Calculated properties

crystal	space group	method	incompressibility [GPa]
NbTi2AlB (niobium titanium aluminum boride)	P4/mmm	DFT-HSE06	158
CaInSe2 (calcium indium selenide)	P4/mmm	DFT (LDA)	61
Sr6As3I2Cl	C2/m	DFT-PBEsol	30
intermetallic NbNi6Cd	P4/mmm	DFT-HSE06	185
MgLaPd2Al	I-4m2	DFT-HSE06	85
HfTaNi4Si4 (hafnium tantalum nickel silicide)	Cmmm	HSEsol	215
RaAu2Br6	Immm	PET-MAD-S 1.6 (machine-learned potential)	27
Ir2CuNiAl4	C222	PET-OMat-S (machine-learned potential)	178